Computed values

DFT (r2SCAN) run on FeCrNaP2 in P4/nmm finished: calculated electronic band gap = 0.00 eV
hybrid DFT (HSE06) run on TlNaCl2 in P6_3/mmc finished: calculated electronic band gap = 3.80 eV
DFT (r2SCAN) run on LiNa2SiH7 in C2/m finished: calculated electronic band gap = 2.82 eV
hybrid DFT (HSE06) run on SnRb2Br5Cl in Cm finished: calculated electronic band gap = 2.31 eV
r2SCAN+D4 run on Al2Hg5Br8 in P-1 finished: calculated electronic band gap = 1.08 eV
DFT (PBE) run on Fe5Co3 in Im-3m finished: calculated electronic band gap = 0.00 eV
r2SCAN+rVV10 run on BiLiTe2 in P6_3mc finished: calculated electronic band gap = 1.41 eV
hybrid DFT (HSE06) run on GaBaSiH in P3m1 finished: calculated electronic band gap = 0.99 eV
hybrid DFT (HSE06) run on BiTeF in R-3m finished: calculated electronic band gap = 1.66 eV
DD-r2SCANH with spin-orbit coupling run on Pb2CaTeO6 in R-3 finished: calculated electronic band gap = 4.70 eV
hybrid DFT (HSE06) run on NbIrSr2O6 in P2_1/c finished: calculated electronic band gap = 2.77 eV
hybrid DFT (HSE06) run on Bi2Tl4Rh3 in I4/mcm finished: calculated electronic band gap = 0.00 eV
HSEsol run on BaLiBr3 in Pnma finished: calculated electronic band gap = 4.71 eV
r2SCAN+U run on WMnKF6 in P4mm finished: calculated electronic band gap = 3.62 eV
HSEsol run on SnAg4CaTe4 in P4mm finished: calculated electronic band gap = 0.15 eV
hybrid DFT (HSE06) run on lithium monoarsenide in P2_1/c finished: calculated electronic band gap = 0.99 eV
DFT (r2SCAN) run on CsBiIn2O6 in P63/m finished: calculated electronic band gap = 2.19 eV
hybrid DFT (HSE06) run on TiSi5O12 in I222 finished: calculated electronic band gap = 6.42 eV
hybrid DFT (HSE06) run on Na3La3SnGe2 in Pmc21 finished: calculated electronic band gap = 0.00 eV
DFT (r2SCAN) run on ε-tetramanganese nitride finished: calculated electronic band gap = 0.00 eV
hybrid DFT (HSE06) run on ZnLu2SrO5 in Immm finished: calculated electronic band gap = 4.29 eV
hybrid DFT (HSE06) run on YBaLiSe3 in P2_1/m finished: calculated electronic band gap = 2.20 eV
hybrid DFT (HSE06) run on CsCu3S2 in C2/m finished: calculated electronic band gap = 1.75 eV
DFT (r2SCAN) run on PbKCs2F5 in I4mm finished: calculated electronic band gap = 5.06 eV
hybrid DFT (HSE06) run on TlKBr2 in R-3m finished: calculated electronic band gap = 4.11 eV
DFT (PBE) run on LiScRh2 in Fm-3m finished: calculated electronic band gap = 0.00 eV
DFT (r2SCAN) run on Na2KSb in Fm-3m finished: calculated electronic band gap = 1.44 eV [measured: band gap 1.0 eV (cubic, p-type photocathode)]
DFT (r2SCAN) run on TaInI6 in R-3 finished: calculated electronic band gap = 0.59 eV
hybrid DFT (HSE06) run on Sn2BiTlS6 in Pmn2_1 finished: calculated electronic band gap = 1.78 eV
hybrid DFT (HSE06) run on MnF3 in C2/c finished: calculated electronic band gap = 2.29 eV
hybrid DFT (HSE06) run on Au2CuTlS2 in C2/m finished: calculated electronic band gap = 1.45 eV
r2SCAN+U run on MnAlCl5 in C2/c finished: calculated electronic band gap = 4.54 eV